DFT results

## Re3B–H-terminated diamond(001) interface
r2SCAN with HSE06 band edges results
remark: this method failed its lab check
electron barrier: 4.92 eV
hole barrier: 0.38 eV

## Pm-3m LaZn(100) on Cmcm Ta3N5(110)
r2SCAN+rVV10 with HSE06 band edges results
remark: this method failed a lab check: a barrier's change between two metals on one substrate
electron barrier: 0.23 eV
hole barrier: 2.01 eV

## NiSi2–InAs(110) interface
r2SCAN with HSE06 band edges results
remark: this method failed a lab check: a barrier's change between two contacts on one III–V crystal; this method failed a lab check: a barrier's change between two nitrides or other such compounds on Si or Ge
electron barrier: -0.35 eV
hole barrier: 0.60 eV

## ScAu–c-BN(110) interface
r2SCAN with HSE06 band edges results
remark: this method failed its lab check
electron barrier: 2.85 eV
hole barrier: 2.93 eV

## LaRh2–6H-SiC(0001) interface
r2SCAN with HSE06 band edges results
remark: this method failed its lab check
electron barrier: 1.35 eV
hole barrier: 1.56 eV

## CuZn(110) bonded to rutile-structured TiO2(101)
r2SCAN+rVV10 with HSE06 band edges results
electron barrier: 0.41 eV

## SrGe–AlN(000-1) interface
r2SCAN with HSE06 band edges results
remark: this method failed its lab check
electron barrier: 3.40 eV
hole barrier: 2.21 eV

## Sn(100) bonded to NaCl(001)
r2SCAN+rVV10 with HSE06 band edges results
electron barrier: 3.05 eV